Al-doped Pbcn HfO2 (6.25 cat.% Al) with compensating O vacancies on 1.56% of O sites, in-plane lattice fixed to the polar phase's (001) plane at -3% biaxial strain, most stable orientation of this phase, one Hf30Al2O63 special quasirandom structure / PBEsol (remark: not checked against measurements) / relative energy with respect to the ferroelectric Pca2_1 film -12.5 meV per formula unit
HfO2 in the monoclinic P21/c phase, epitaxially strained to the (111) plane of the polar phase at +1% biaxial strain, in its own lowest-energy orientation / r²SCAN+rVV10 (remark: not checked against measurements) / relative energy with respect to the ferroelectric Pca2_1 film 25.1 meV per formula unit
antipolar orthorhombic (Pbca) Hf0.5Zr0.5O2, clamped to the polar phase's (111) plane at +3% biaxial strain, in its own lowest orientation, one quasi-random Hf16Zr16O64 cell / HSE06 on r²SCAN+rVV10 geometries (remark: not checked against measurements) / relative energy with respect to the ferroelectric Pca2_1 film 10.7 meV per formula unit
tetragonal (P42/nmc) ZrO2 with Ba on 3.12% of the cation sites and compensating vacancies on 1.56% of the O sites, clamped to the polar phase's (111) plane at +1% biaxial strain, in its own lowest orientation, one quasi-random Zr31BaO63 cell / LDA (remark: the same calculation in r2SCAN+rVV10 missed its lab check; the tetragonal cell is distorted, and is tetragonal only on average) / relative energy with respect to the ferroelectric Pca2_1 film 5.3 meV per formula unit